formula; symmetry; system; lab value; method; remark; result
HfC; P63mc; -; -; r²SCAN; doubtful; average high-frequency dielectric constant 12.15
Pb2Se3TeZn2; Fmm2; -; -; GGA-PBE; doubtful; "average high-frequency dielectric constant 9.500; orientationally averaged refractive index in the long-wavelength limit 3.082"
In2N3Y; P-3m1; -; -; GGA-PBE; doubtful; "average high-frequency dielectric constant 10.10; orientationally averaged refractive index in the long-wavelength limit 3.178"
cubic O3SrTi; -; at 4 gigapascals; "O3SrTi (Pm-3m) at ambient pressure: electronic permittivity 6.2 (square of refractive index), refractive index 2.4028 (at 600 nm); O3SrTi (phase not stated) at ambient pressure: size of the birefringence 0.0024 (single crystal, fully 18O-substituted, approximate low-temperature maximum, under 1.40 kV/cm along [110], rotating analyzer)"; GGA-PBEsol; -; "average high-frequency dielectric constant 6.322; orientationally averaged refractive index in the long-wavelength limit 2.514; extraordinary minus ordinary refractive index 0.000"
tetragonal BaTiO3; P4mm; +1.5% biaxial strain in the (001) plane; unstrained BaTiO3 (P4mm): electronic permittivity 5.76 (square of refractive index), refractive index 2.39 (single crystal, wavelength not explicitly stated), size of the birefringence 0.064 (single crystal, at 600 nm); LDA; -; "average high-frequency dielectric constant 6.075; orientationally averaged refractive index in the long-wavelength limit 2.465; extraordinary minus ordinary refractive index -0.193"
rutile O2Ti; P42/mnm; under biaxial strain of +1% in the (001) plane, other dimensions fixed; unstrained O2Ti (rutile, P42/mnm): electronic permittivity 7 (single crystal, direction not clearly stated), refractive index 2.616 (at 589 nm, lower of two principal indices), size of the birefringence 0.29 (at 589 nm, uniaxial positive); r²SCAN; -; "average high-frequency dielectric constant 6.986; orientationally averaged refractive index in the long-wavelength limit 2.643; extraordinary minus ordinary refractive index 0.259"
N2OZr2; I4/mmm; -; -; GGA-PBEsol; -; "average high-frequency dielectric constant 5.934; orientationally averaged refractive index in the long-wavelength limit 2.436"
ScInGaN3; P-3m1; -; -; GGA-PBE; doubtful; "average high-frequency dielectric constant 10.03; orientationally averaged refractive index in the long-wavelength limit 3.167"